Calculated properties

| crystal | symmetry | case | functional | remark | result |
|---|---|---|---|---|---|
| GeSSe | - | sheet | MS-PBEl | - | calculated widest gap in the density of states around EF 0.882 eV; calculated gap between the highest occupied and lowest unoccupied levels 0.882 eV |
| Rh3In | Pmmn | - | HSE12 | - | near-Fermi-level density of states (DOS, window half-width ≈ 0.2 eV) 0.489 states/eV per atom |
| rock-salt InAs | Fm-3m | - | optPBE-vdW | doubtful | near-Fermi-level density of states (DOS, window half-width ≈ 0.4 eV) 0.452 states/eV per atom |
| Zr2TaSe6 | P-1 | - | r2SCAN+D3(BJ) | - | a 3.669 Å; unit-cell edge length b 7.672 Å; length of lattice vector c 8.432 Å |